Relaxed structures from a DFT study of S on O's site near the interface of amorphous HfO2 on monolayer MoS2

They can include metastable forms and reference structures, such as a clean host or a free molecule. Learned potentials proposed many of the starting structures, and made any amorphous part.

A periodic cell (H16Hf92Mo32O191S65), relaxed in HSE06+D3(BJ):
396
Lattice="12.6898 10.9897 0 -12.6898 10.9897 0 0 0 19.6023" pbc="T T T"
S -5.134 6.89 1.534
S -1.948 6.876 1.518
S 1.226 6.883 1.527
S 7.561 6.905 1.547
S -9.885 9.645 1.548
S -3.54 9.665 1.544
S -0.35 9.655 1.515
S 2.816 9.656 1.542
S -5.132 12.391 1.54
S -6.719 15.13 1.542
S -0.367 20.639 1.54
S 1.21 1.385 1.567
S -3.531 4.126 1.566
S -0.363 4.124 1.556
S 2.793 4.128 1.565
S 4.377 6.903 1.56
S -6.728 9.649 1.566
S 5.969 9.654 1.577
S 9.119 9.685 1.62
S -8.314 12.385 1.552
S -1.941 12.403 1.578
S 1.221 12.39 1.566
S 4.382 12.391 1.569
S 7.556 12.387 1.572
S 10.733 12.387 1.604
S -3.524 15.132 1.565
S -0.357 15.128 1.567
S 2.796 15.128 1.585
S 5.967 15.123 1.56
S -1.95 17.87 1.558
S 1.234 17.864 1.56
S 4.369 17.884 1.569
Mo -1.936 8.718 3.04
Mo -0.363 0.465 3.112
Mo -1.946 3.241 3.119
Mo 1.215 3.218 3.11
Mo -6.714 5.979 3.082
Mo -3.544 5.98 3.067
Mo -0.36 5.973 3.068
Mo 2.803 5.971 3.082
Mo 5.974 5.977 3.077
Mo -8.304 8.727 3.096
Mo -5.135 8.721 3.068
Mo 1.224 8.718 3.057
Mo 4.383 8.729 3.096
Mo 7.539 8.72 3.106
Mo -9.892 11.469 3.101
Mo -6.719 11.477 3.089
Mo -3.548 11.482 3.084
Mo -0.361 11.46 3.094
Mo 2.797 11.472 3.105
Mo 5.965 11.477 3.113
Mo 9.128 11.489 3.136
Mo -8.299 14.214 3.089
Mo -5.13 14.221 3.078
Mo -1.945 14.23 3.115
Mo 1.216 14.211 3.121
Mo 4.389 14.217 3.11
Mo 7.557 14.223 3.097
Mo -3.549 16.97 3.087
Mo -0.358 16.963 3.095
Mo 2.806 16.962 3.114
Mo -1.946 19.711 3.075
Mo 1.22 19.705 3.076
S 1.213 1.381 4.64
S 2.817 4.146 4.633
S -3.547 4.17 4.632
S -0.356 4.172 4.635
S -5.123 6.901 4.606
S -1.957 6.897 4.583
S 1.225 6.893 4.607
S 4.391 6.886 4.618
S 7.551 6.886 4.624
S -9.893 9.631 4.629
S -6.707 9.64 4.629
S -3.53 9.612 4.564
S -0.356 9.606 4.583
S 2.788 9.626 4.624
S 9.145 9.606 4.607
S -8.299 12.387 4.632
S -5.137 12.395 4.623
S -1.966 12.377 4.632
S 1.203 12.365 4.64
S 4.379 12.386 4.649
S -6.712 15.139 4.613
S -3.553 15.144 4.631
S -0.363 15.151 4.648
S 5.979 15.15 4.628
S -1.962 17.882 4.613
S 1.224 17.886 4.637
S 4.404 17.886 4.632
S -0.355 20.596 4.609
S 5.96 9.637 4.652
S 7.535 12.408 4.659
S 10.732 12.389 4.652
S 2.813 15.132 4.655
H 8.938 10.195 6.64
H -3.633 10.098 6.677
H -1.406 7.409 6.929
H -1.43 18.466 6.969
H -3.648 3.427 7.134
H -3.653 14.381 7.131
O -0.802 10.675 7.246
O -10.206 13.007 7.213
O 2.472 13.04 7.203
O -0.602 2.581 7.294
O -0.541 7.506 7.335
O 11.909 10.655 7.277
O 9.165 10.845 7.308
O -0.627 13.557 7.34
O -3.529 10.772 7.353
H -6.343 16.385 7.431
H 6.293 16.423 7.441
O -0.571 18.541 7.392
O 6.787 6.255 7.507
Hf -1.981 12.199 7.549
Hf 10.754 12.193 7.511
O 1.601 4.754 7.603
O -5.971 6.297 7.55
O 3.64 6.611 7.636
O 1.576 15.778 7.625
O 3.603 17.635 7.647
O -8.401 9.799 7.828
O 4.29 9.819 7.779
O -7.347 14.858 7.8
O 5.315 14.891 7.784
O 1.891 9.793 7.928
O -3.719 13.76 7.87
O 8.974 13.829 7.9
O -10.809 9.791 8.014
O 5.148 12.097 8.245
Hf 1.043 2.847 8.327
Hf 3.602 4.71 8.258
O -1.666 5.003 8.337
O 7.529 9.043 8.299
Hf -9.587 11.511 8.322
Hf 3.077 11.523 8.291
O -7.512 12.064 8.252
Hf 1.038 13.87 8.329
Hf 3.587 15.747 8.274
O -1.695 15.998 8.319
Hf -0.049 9.294 8.364
O -5.118 8.973 8.477
Hf -0.064 20.292 8.468
Hf 0.111 5.818 8.557
Hf -9.472 8.246 8.649
Hf 3.241 8.243 8.581
Hf 6.576 13.599 8.642
Hf 0.068 16.833 8.582
Hf -6.077 13.561 8.656
Hf -6.708 10.204 8.833
Hf 5.966 10.233 8.799
O 1.29 7.535 9.036
O 1.258 18.524 9.096
Hf 7.233 7.121 9.175
O -5.178 11.645 9.247
O 7.475 11.686 9.201
O 1.03 1.115 9.311
Hf -5.477 7.044 9.255
Hf 9.09 10.089 9.336
O 1.1 12.124 9.294
O -3.578 6.413 9.425
O -1.972 8.83 9.386
Hf -3.579 10.052 9.4
O -2.217 11.701 9.444
O 10.484 11.715 9.402
O 5.304 8.104 9.505
O -5.147 15.281 9.549
O -3.591 17.414 9.476
O -2.005 19.86 9.479
O 2.974 3.178 9.567
Hf -3.064 4.384 9.596
O -7.381 8.094 9.563
O 2.959 14.221 9.569
Hf -3.053 15.413 9.624
O 7.488 15.373 9.553
O 0.563 4.246 9.865
O 0.541 15.258 9.886
O 3.689 5.507 10.143
O 3.755 16.527 10.166
O 0.437 9.737 10.314
O -9.52 11.178 10.324
O 3.219 11.154 10.304
O -0.454 6.539 10.447
O 0.414 20.682 10.444
O -6.714 13.502 10.525
O 5.968 13.525 10.513
O -0.536 17.539 10.459
O -1.566 3.172 10.583
O 8.285 8.586 10.615
O -1.58 14.181 10.598
O 3.086 8.298 10.71
O -4.216 8.526 10.839
O 5.875 10.492 10.786
O -6.878 10.558 10.767
O 3.064 19.288 10.756
O 6.468 6.172 10.931
Hf -2.45 7.333 10.913
O 8.581 13.64 10.999
O -6.188 6.217 11.08
Hf 0.878 7.983 11.136
O -4.128 13.59 11.074
Hf -2.58 18.365 11.054
Hf 4.629 6.941 11.189
O 8.888 10.931 11.243
Hf -11.51 11.51 11.197
Hf 1.189 11.518 11.179
Hf 0.826 18.894 11.215
Hf -8.06 7 11.278
O -3.794 10.911 11.316
Hf -2.369 12.549 11.332
Hf 10.32 12.516 11.294
Hf 2.986 3.947 11.444
O -2.4 5.332 11.358
Hf -5.57 12.04 11.442
Hf 7.165 12.059 11.386
Hf 2.99 14.981 11.441
O -2.416 16.328 11.408
Hf -5.811 15.135 11.542
Hf 6.872 15.145 11.546
Hf -0.467 4.645 11.621
Hf -0.477 15.67 11.642
Hf -8.615 10.206 11.845
Hf 4.061 10.167 11.82
O 1.567 16.423 11.928
O 1.529 5.327 11.962
O 1.824 2.282 12.117
O -1.029 8.266 12.104
O 1.831 13.286 12.077
O -0.64 0.764 12.206
O -0.611 11.74 12.194
O -7.775 15.183 12.266
O 4.922 15.192 12.292
O -1.091 19.09 12.306
O 5.367 8.534 12.437
O 2.086 10.197 12.427
O -7.456 8.603 12.497
Hf 7.614 9.039 12.501
O -10.552 10.306 12.515
O -4.016 18.239 12.606
Hf -4.373 9.292 12.75
O -4.454 4.66 13.026
O 3.736 6.535 12.985
O -3.368 7.389 12.968
O 1.518 7.856 12.986
O -8.074 11.611 13.047
O 4.506 11.602 13.015
O 6.903 13.416 13.027
O -4.494 15.614 13.035
O 1.605 18.904 13.013
O 7.09 10.877 13.109
O -5.814 13.398 13.075
O 3.829 17.496 13.124
O -5.507 10.856 13.193
O -2.836 12.682 13.323
O 9.824 12.679 13.276
O -0.361 14.52 13.35
O -0.329 3.565 13.381
O -2.684 9.824 13.521
O -0.453 6.14 13.611
O -0.284 17.028 13.625
O 2.849 4.005 13.695
O 2.808 15.024 13.667
Hf 1.822 6.05 13.931
Hf 1.84 17.058 13.95
Hf -1.591 7.939 14.032
S 9.568 9.521 13.983
O 6.058 5.878 14.117
Hf -1.465 11.344 14.136
Hf 1.344 13.584 14.111
Hf 1.392 2.6 14.161
O -6.602 5.943 14.176
Hf 11.221 11.429 14.158
Hf 4.933 7.585 14.315
Hf -7.593 7.729 14.333
Hf 1.63 9.433 14.329
Hf -4.106 14.03 14.286
Hf 8.585 13.996 14.281
Hf 4.723 4.4 14.419
Hf -4.574 6.275 14.373
O 6.955 8.249 14.386
O -5.444 8.307 14.373
Hf -10.976 9.522 14.372
Hf 5.911 11.923 14.36
Hf 4.671 15.485 14.409
Hf -4.56 17.334 14.357
Hf -1.152 18.821 14.393
O -0.297 20.762 14.442
O -0.404 9.565 14.547
Hf -6.72 11.884 14.453
O 1.698 11.507 14.613
O 3.598 9.109 14.748
O -10.843 11.569 14.731
O -2.566 17.228 14.767
O -9.062 9.056 14.879
Hf -1.056 4.8 15.138
O -2.634 6.186 15.103
O 4.829 13.522 15.111
O -7.849 13.469 15.175
Hf -1.092 15.759 15.161
O 1.008 4.569 15.313
O 1.431 7.521 15.334
O 0.989 15.512 15.306
O 1.173 18.615 15.269
O -0.172 1.738 15.378
O -2.425 3.301 15.428
O 3.567 5.91 15.358
O -0.206 12.747 15.351
O -4.8 4.523 15.5
O 7.563 12.748 15.526
O -2.46 14.265 15.489
O -4.753 15.605 15.521
O 3.495 16.879 15.458
O 5.679 10.405 15.645
O -5.129 12.828 15.564
O -6.919 10.326 15.703
O -2.455 11.528 15.812
O -2.777 8.728 15.884
O 10.222 11.67 15.854
O 2.32 2.607 16.145
O 2.308 13.535 16.069
O -7.308 7.825 16.346
O 5.18 7.787 16.336
O -0.642 17.487 16.317
O -1.93 19.651 16.35
O -0.662 6.587 16.351
Hf 6.967 8.946 16.42
O -4.754 6.915 16.461
O 7.871 7.103 16.499
Hf -5.491 8.9 16.573
O 1.668 9.668 16.578
O -7.321 15.546 16.569
O 5.369 15.534 16.558
O -10.907 9.673 16.68
Hf 1.287 11.694 16.672
Hf 3.874 9.515 16.789
Hf -11.322 11.712 16.756
Hf -8.647 9.541 16.852
Hf -1.393 2.151 17.048
Hf -1.417 13.089 17.041
O -0.791 4.127 17.142
Hf -2.479 7.123 17.088
Hf 4.275 13.36 17.065
Hf -8.382 13.478 17.133
Hf 0.859 7.737 17.195
O -4.564 10.58 17.191
O -0.777 15.074 17.164
Hf 1.291 4.006 17.29
Hf -5.403 5.057 17.314
Hf -2.406 10.204 17.348
O 8.14 10.37 17.28
O -9.261 11.546 17.335
O 3.343 11.497 17.285
Hf 1.304 14.922 17.251
Hf -5.394 16.174 17.297
Hf 1.174 18.658 17.281
Hf 3.872 6.044 17.386
Hf 10.278 10.348 17.382
O -0.584 11.113 17.409
Hf 3.955 16.885 17.432
O 12.135 11.102 17.477
Hf 7.776 12.505 17.486
Hf -4.885 12.616 17.532
Hf -1.94 18.146 17.68
O 1.68 5.949 17.788
O 3.064 7.942 17.784
O 1.847 16.825 17.774
O 3.234 18.862 17.774
O -1.056 8.459 17.91
O 5.843 12.496 17.912
O 0.592 2.239 18.013
O 3.32 4.063 18.017
O -6.817 12.637 17.981
O 0.607 13.179 17.992
O 3.359 14.894 18.016
O 5.624 9.448 18.073
O 7.832 14.373 18.103
O -4.784 14.525 18.115
O -3.451 5.634 18.209
O -3.716 8.511 18.233
O -6.91 9.4 18.155
O -2.894 12.302 18.198
O 9.776 12.341 18.2
O -3.399 16.745 18.236
H 5.811 10.324 18.434
O -6.908 6.063 18.532
O 5.7 6.145 18.494
H -6.691 10.227 18.593
O -0.311 18.739 18.58
H -3.057 4.888 18.665
O 9.807 8.744 18.716
H -3.186 15.928 18.7
H -6.749 6.864 19.035
H 5.844 6.944 19.006
H 8.938 8.696 19.108
H -3.87 8.409 19.173
